Calculated properties

HSE06 on r2SCAN geometries (VASP) predicts that Be substituting for Ga at an intrinsic stacking fault (ISF) on (111) in gallium arsenide (space group F-43m) (net charge -1, measured from its energy in the bulk on whichever side of the polar fault is lower in energy) (remark: not checked against measurements; uncertain by about 0.005 eV from the potential step across the fault) has a site energy (0.4 Å from the fault's middle towards the cation face, in hexagonal stacking) of 0.038 eV, a site energy (2.9 Å from the fault's middle towards the anion face, in hexagonal stacking) of 0.025 eV and a site energy (3.7 Å from the fault's middle towards the cation face, in cubic stacking) of 0.015 eV.

transition-state theory on rev-vdW-DF2//r2SCAN+rVV10 gives the reaction [C4H10O3Si]H* + MoO2Cl2 → [C4H10O3Si]MoOCl2(OH)* at a full inhibitor layer of butyltrihydroxysilane (bound by Si(nBu)(OH)3 → SiC4H11O3* + ½ H2; 5.6 per nm²) on bare TiN(100) (1.78 nm² cell, gas at 10 Pa) (remark: not checked against measurements; a higher saddle may lie on the way; the product can fall back, so it assumes a further step that takes 1 s; with estimated vibrations) a log10 of the net rate per site in s⁻¹, ignoring competing reactions (250 °C) of -37.9, a log10 of the net rate per site in s⁻¹, ignoring competing reactions (400 °C) of -32.8 and a log10 of the net rate per site in s⁻¹, ignoring competing reactions (550 °C) of -29.6.

HSE06 hybrid DFT predicts that Sr-Hf co-doped wurtzite AlN with 8.33% Sr and 8.33% Hf on the cation sites (zero external stress, random alloy modelled by one Al40Sr4Hf4N48 SQS) (remark: this method missed its lab check) has a calculated band gap (counting any defect levels) of 3.58 eV.

harmonic transition-state theory on optB88-vdW//rev-vdW-DF2 predicts that Mo(C2H5)F5* → MoF5* + C2H5* on Mo(110) (remark: the same calculation in rev-vdW-DF2 missed its lab check on barriers; only an estimate, as no saddle converged; a reactant or product has no intact minimum) has a log10 of the backward rate constant in s⁻¹ (300 °C, per site at unit coverages) of 2.0.

r2SCAN meta-GGA gives N on O's site in amorphous In-Zn oxide (In:Zn = 1:5) (charge +1, as N bonded to an O, with O bonded to Zn at 1.93 Å, In at 2.24 Å, and N bonded to Zn at 1.94 Å, Zn at 1.95 Å, Zn at 1.96 Å) (remark: a learned potential made the glass) a O-N bond length of 1.515 Å, a highest harmonic wavenumber of the defect's atoms, with the host held of 787 cm-1, a Bader charge of that O of -0.86 e and a Bader charge of that N of -0.87 e.

HSE06 ΔSCF on r2SCAN+rVV10 geometries predicts that a Hf atom (bonded to 4 Cl, and to F of the surface) of intact adsorbed HfCl4 on Si(100)-(2×1), with one F on each dimer atom (coverage 0.85 per nm²) (remark: its lab check passed, but had no case like this; its calibration, in a metal, may not carry over; at best metastable, as a reacted form is lower; less sure, as electrons probably drifted into a level that the hole pulls down; less sure for a transition metal in a compound) has a core-level Hf 4f7/2 binding energy (from the vacuum level of the adsorbate-free surface, calibrated to one measured line) of 23.38 eV.

r2SCAN meta-GGA predicts that polar orthorhombic (Pca21) ZrO2 with N on 3.12% of the anion sites and H on 3.12% of the anion sites (Zr32O60N2H2 cell at its equilibrium lattice parameters) has a mean static permittivity (at fixed strain) of 25.7, a static permittivity along the long axis a (at fixed strain) of 22.0, a static permittivity along b (at fixed strain) of 26.6 and a static permittivity along the polar axis c (at fixed strain) of 28.5.

r2SCAN + spin-orbit coupling + Boltzmann transport with a constant relaxation time predicts that Nb5Cu4Si4 (space group I4/m) (r2SCAN-relaxed structure) (remark: the same calculation in r2SCAN missed its lab check on Hall coefficients for a constant mean free path) has an ordinary weak-field Hall coefficient at 295 K (negative if electron-like) (field along a) of 0.946 ×10⁻¹⁰ m³/C, an ordinary weak-field Hall coefficient at 295 K (negative if electron-like) (field along c) of -12.9 ×10⁻¹⁰ m³/C and an ordinary weak-field Hall coefficient at 295 K (negative if electron-like) (averaged over directions) of -3.68 ×10⁻¹⁰ m³/C.

HSE06 ΔSCF gives a Ge atom (bonded to 1 H at 1.52 Å, 2 O at 1.76 to 1.77 Å and 1 Ge at 2.45 Å; 1.1 Å into the amorphous GeO2 from the interface) in a stack of model 2 of the GeO2/Ge(001) interface (remark: atoms' shifts narrowly missed their lab check; one small model of the interface; includes this model's interface dipole) a core-level Ge 2p binding-energy shift (relative to the mean line inside the Ge) of 0.85 eV.

rev-vdW-DF2 gives Al(N(CH3)2)I2* → AlI2* + N(CH3)2* over the Al/Sc-terminated Al3Sc (111) surface (remark: this method missed its lab check) an activation barrier from the adsorbed reactant of 0.92 eV and an energy of the transition state relative to the gas-phase reactant of -1.47 eV.

r2SCAN+rVV10//rev-vdW-DF2 gives the MoSi2(112) surface reaction SiH3Cl* → SiH2Cl* + H* (tetragonal structure, Si-terminated slab, 16.9 at./nm² of preadsorbed Si) (in-plane cell area 1.24 nm²) (remark: the same calculation in rev-vdW-DF2 missed its lab check on clean surfaces' barriers; the surface itself rearranges; the layer rearranges into a lower form than its reference; the layer has a lower arrangement that the search missed; counts from the reactant's rearranged layer) an activation barrier from the adsorbed reactant of 0.44 eV and a reverse activation barrier from the separately adsorbed products of 1.89 eV.

transition-state theory on HSE06-D3(BJ)//r2SCAN+rVV10 predicts that the reaction Si2H6(g) → Si2H5* + H* (dissociative adsorption) at the two atoms of one dimer (bare Si and bare Si) on clean Si(001)-(2×1) with one top-layer C neighbour that is not bonded to the reaction site, at the nearest like site (A = 2.36 nm² per surface cell) (remark: r2SCAN+rVV10 missed its lab check on barriers) has a log10 of the rate of crossing the barrier in s⁻¹ (from the gas at 1 Torr, per free site, 600 °C) of 4.6, a log10 of the rate of crossing the barrier in s⁻¹ (from the gas at 1 Torr, per free site, 800 °C) of 4.1, a log10 of the rate of crossing the barrier in s⁻¹ (from the gas at 1 Torr, per free site, 1000 °C) of 3.8, a log10 of the rate constant of crossing the barrier in s⁻¹ (from the adsorbed state, 400 °C) of 10.7, a log10 of the rate constant of crossing the barrier in s⁻¹ (from the adsorbed state, 600 °C) of 11.0 and a log10 of the rate constant of crossing the barrier in s⁻¹ (from the adsorbed state, 800 °C) of 11.2.

HSE06 hybrid DFT predicts that the silicon interstitial in hawleyite (cadmium sulfide) (remark: a lower state may be missing; the guest may have taken a host atom's site; a further charge may be stable; this method missed its lab check) has a highest stable charge of 4 e.

RPBE//r2SCAN+rVV10 predicts that the reaction Cl(g) → Cl(surface) on clean Pd(110) surface after uptake of 4.7 Cl atoms/nm² (surface area of 0.86 nm² per cell) (remark: r2SCAN+rVV10 missed its lab check; its electronic state is in doubt; r2SCAN+rVV10's magnetism here may be an artefact) has a mean reaction energy (from zero up to this coverage) of -2.74 eV.

r2SCAN meta-GGA gives wurtzite ZnO ((0001) film at -1% biaxial strain, single domain) (remark: not checked against measurements) an elastic constant C11 of 212 GPa, an elastic constant C12 of 133 GPa, an elastic constant C13 of 118 GPa, an elastic constant C33 of 242 GPa and an elastic constant C44 of 36 GPa.

r2SCAN meta-GGA predicts that Y/F co-substituted tetragonal HfO2 of space group P42/nmc, with Y on 6.25% of cation sites and F on 3.12% of anion sites (zero external stress, random alloy modelled by one Hf30Y2O62F2 SQS) (remark: the same calculation in r2SCAN+rVV10 missed its lab check; the tetragonal cell is distorted, and is tetragonal only on average) has an energy relative to the polar Pca21 phase of 68.3 meV per formula unit.

r2SCAN meta-GGA predicts that a Zn atom (bonded to 4 O; 3.73 Å from the defect) at an O vacancy holding one H (charge -1; as H on metal; the missing O was bonded to 2 In and 1 Zn; nearest metals Ga at 1.1 Å, Zn at 1.8 Å, Zn at 2.0 Å, In at 3.3 Å and Zn at 3.4 Å) in a-In–Ga–Zn–O with cation ratio In:Ga:Zn = 3:1:1 (remark: such values missed their lab check; a learned potential made the glass; it may ionize in a larger cell; metals trap two of the electrons, and in HSE06 such forms are almost never as stable as charge +1) has a quadrupole coupling C_Q of ⁶⁷Zn of -17.4 MHz and a field-gradient asymmetry η of 0.42.

transition-state theory with Eckart tunneling on PBE0-D3(BJ)//ωB97X-D3(BJ) (ωB97X-V for some structures) predicts that the gas-phase silylation MoOCl4 + SiHCl3 → MoO(SiCl3)Cl3 + HCl (remark: not checked against measurements) has a log10 of the rate constant in cm³ molecule⁻¹ s⁻¹ (100 °C, high-pressure limit) of -32.0, a log10 of the rate constant in cm³ molecule⁻¹ s⁻¹ (200 °C, high-pressure limit) of -28.4, a log10 of the rate constant in cm³ molecule⁻¹ s⁻¹ (300 °C, high-pressure limit) of -26.1 and a log10 of the rate constant in cm³ molecule⁻¹ s⁻¹ (400 °C, high-pressure limit) of -24.4.

r2SCAN+rVV10 predicts that a bromine-for-sulfur substitution in molybdenite (molybdenum disulfide) (space group P63/mmc) (remark: the spin is unsure) has a unpaired electrons (charge +1) of 0.0, a unpaired electrons (charge 0) of 1, a unpaired electrons (charge -1) of 2, a local moment on the Br atom (charge 0, in its PAW sphere) of 0.07 μB and a local moment on the Br atom (charge -1, in its PAW sphere) of 0.10 μB.

rev-vdW-DF2 gives subsurface interstitial N under the Pt(111) surface (2.1 N atoms/nm², most stable site up to 2.15 Å deep) a largest displacement of a host atom of 0.34 Å and a strain energy of the host lattice of 1.02 eV.

RPBE//rev-vdW-DF2 gives SiF4(ads) → SiF3(ads) + F(ads) on Ni-terminated δ-Ni2Si(100) (axes b < a < c) (remark: not checked against measurements) a reaction energy (each species adsorbed separately) of 0.05 eV.

r2SCAN meta-GGA gives an O atom (bonded to 1 In and 3 Zn; 3.57 Å from the defect) at an O vacancy (charge +2; the missing O was bonded to 1 Ga and 3 Zn; nearest metals Ga at 2.1 Å, Zn at 2.2 Å, Zn at 2.3 Å, Zn at 2.7 Å and Zn at 3.2 Å) in a-In–Ga–Zn–O with cation ratio In:Ga:Zn = 2:1:2 (remark: such values missed their lab check; a learned potential made the glass; includes a lasting rearrangement of the glass) a quadrupole coupling C_Q of ¹⁷O of -2.33 MHz and a field-gradient asymmetry η of 0.50.

PBEsol with a finer k-mesh on r2SCAN+rVV10 geometries gives a shorted capacitor of polar (Pca21) Hf0.5Zr0.5O2 (111) between Ru(0001) electrodes (6 cation planes thick, ordered alloy, hcp Ru strained to fit the film, abrupt single-domain model, polarization counted from cubic fluorite, with 1/2 O removed and 1/2 F added for each outermost cation at its top interface, polarized toward the top interface) (remark: the same calculation in HSE06 missed its lab check) an electron barrier (interface that the polarization points away from) of 1.52 eV, an electron barrier (interface that the polarization points toward) of 1.60 eV, a hole barrier (interface that the polarization points away from) of 2.47 eV and a hole barrier (interface that the polarization points toward) of 2.39 eV.

r2SCAN meta-GGA gives an arsenic-for-titanium substitution in macedonite (lead titanate) a Bader charge of the As atom (defect charge +1) of 2.81 e and a Bader charge of the As atom (defect charge -1) of 1.81 e.